| compound | system | functional | remark | initial-state O 1s binding-energy shift (relative to its element's mean in the defect-free film) [eV] | initial-state O 1s binding-energy shift (relative to the same atom without the defect) [eV] |
|---|---|---|---|---|---|
| amorphous indium gallium zinc oxide with an atomic ratio of In:Ga:Zn = 3:2:1 | O atom (bonded to 3 In; 3.71 Å from the defect) at an O vacancy holding one H (charge -1; as H on metal; the missing O was bonded to 1 In, 1 Ga and 2 Zn; nearest metals Ga at 1.8 Å, Zn at 1.8 Å, In at 2.4 Å, Zn at 2.4 Å and Ga at 2.6 Å) | DFT (r2SCAN) | not checked against measurements; a learned potential made the glass; it may ionize in a larger cell; metals trap two of the electrons, and in HSE06 such forms are almost never as stable as charge +1; without the cell's charged background, about 0.2 eV higher per unit of positive charge; with the core hole its sign may differ | -0.04 | 0.02 |